Q: What does r²SCAN give for hexagonal Pd$_2$Si (remark: without LO-TO splitting)?
A: The highest zone-center phonon is 356 cm-1.

Q: What does PBEsol with spin–orbit coupling give for SrAu$_2$Al$_2$ (P4/nmm, no. 129)?
A: The resistivity rise at 300 K is 0.35 % per K, the resistivity at 77 K is 6.1 μΩ cm, the resistivity of 8nm wire along best of three axes at 300 K is 35 μΩ cm, the current weighted mean free path at 300 K is 5.1 nm, the Drude lifetime at 300 K is 8.0 fs and the electronic thermal conductivity by Wiedemann Franz at 300 K is 24 W/(m K).